tetragonal B4 Ir4 La1 [#86], neutral Ir vacancy, 36 atoms/cell | DFT (r2SCAN) | density of states within about 0.4 eV of the Fermi level 0.324 states/eV per atom